Simulation summary

Calculations on the (0001) facet of lonsdaleite Ge (hydrogen-terminated film, 10.0 Å thick) with PET-OMAD-S (machine-learned potential) yield a surface energy relative to the bulk and H2 molecules of 0.270 J/m².
Calculations on Al3InN4 in P-43m with PBE yield a calculated widest gap near the Fermi level of 2.374 eV and a calculated gap between filled and empty levels of 2.374 eV.
Calculations on the (111) facet of cubic ordered Mg0.75Cd0.25 in Pm-3m, no. 221 (10.0 Å thick) with LDA yield a mean distance to the nearest neighbour of 3.052 Å, a distance between the film's outermost nuclei of 7.786 Å and a shortest distance between two atoms of 3.049 Å.
With rev-vdW-DF2, we obtain for a Sb_S center in hexagonal PbS in P63mc, no. 186 (1 out of 18) a lattice constant a of 4.114 Å, a lattice constant c of 7.443 Å, a mean distance from the doped site to its 6 nearest neighbours of 3.092 Å and a change in volume per atom of 0.188 %.
With MACE-MPA-0 (machine-learned potential), we obtain for Ga8P7N in Fm-3m a volume of 15.9 Å³/atom.
With rev-vdW-DF2, we obtain for monoclinic Mo2SSeTe6W2 in Pm, no. 6 a mean electron effective mass of 0.54 m_e.
Calculations on an O_i^0 center in cubic CaRh2 in Fd-3m, no. 227 (24-atom cell, Ca-rich growth conditions) with MS2 (remark: doubtful: it includes the strain energy of another functional's geometry) yield a formation energy of -1.59 eV.
Calculations on the (110) surface of rock-salt HfC in Fm-3m (4.9 Å film) with PBE yield a density of states within about 0.2 eV of the Fermi level of 0.479 states/eV per atom.
With RPBE, we obtain for the (001) facet of monoclinic Ag2Al3 in C2/m, no. 12 (15.0 Å thick) a calculated band gap of 0.00 eV.
Calculations on a V_Al^0 center in MAX-phase AlNTi2 (vs. pure elements, 32 atoms/cell) with MACE-MPA-0 (machine-learned potential) yield a formation energy of 2.59 eV.
With AM05, we obtain for a C_N center in cubic antiperovskite AuCa3N (dopant: C, 14.3%) a density of states within about 0.4 eV of the Fermi level of 0.530 states/eV per atom.
Calculations on a neutral Ta-on-Nb antisite in TaNbP2 in Imm2 (under -2% of biaxial strain in the (001) plane ({001} on the underlying tetragonal axes), 36-atom cell, from the pure elements) with PBE yield a formation energy of 0.17 eV.
With PBEsol, we obtain for cubic CoTi3 in Pm-3m, no. 221 a volume of 14.5 Å³/atom.
With r2SCAN, we obtain for monoclinic LiNa2O6Rh3 in C2/m, no. 12 a volume of 10.3 Å³/atom.
Calculations on the (11-20) facet of trigonal ordered Sn0.25Si0.75 in P3m1, no. 156 (hydrogen-terminated film, 8.1 Å thick) with PBEsol yield an ionization energy of 4.76 eV.
With r2SCAN, we obtain for the (11-20) facet of trigonal CCrMoN in P3m1, no. 156 (8.4 Å thick) (remark: doubtful) a work function of 4.22 eV.